According to DFT (PBEsol), K₄Cd₂CS₂ (P4/mmm) (1.5 GPa) has a mean density of states in a window of roughly ±0.2 eV centred on EF of 0.420 states/eV per atom.
According to DFT (PBE), In₂ScAlO₆ (P4/mmm) (10 GPa) has a mean density of states in a window of roughly ±0.2 eV centred on EF of 0.293 states/eV per atom.
At the DFT (PBE) level, Sc₄RuZnGa₂ (R3̄m) (under uniaxial strain of -2.25% in the [0001] direction, other dimensions fixed) shows a mean density of states in a window of roughly ±0.2 eV centred on EF of 0.476 states/eV per atom.
In experiments on Fe (Fm-3m), the ordered moment is 0.7 μB (γ (fcc), for Fe, approximate, metastable γ-Fe at low temperature). According to r2SCAN meta-GGA, austenite (Fe) (remark: not the ground state) has a mean density of states in a window of roughly ±0.2 eV centred on EF of 0.792 states/eV per atom, a Fermi velocity averaged over the Fermi surface of 4.482 10⁵ m/s, a near-EF spin polarization of -66.95 % and a highest spin magnetic moment among all atomic sites of 2.904 μ_B.